First-principles data

[DFT-r2SCAN] Zr hopping along the Ir/TiN coincidence interface (Ir(111) ∥ TiN(111), Ti-terminated), 16:13 coincidence cell, rotation angle 13.9°, TiN strained by 0.8% and 0.8% (remark: this method missed its lab check; an idealized interface; metastable, as the host can rebuild around the defect): excess energy of the Zr_Ir–V_Ir defect complex over the most favorable Zr state there = 0.87 eV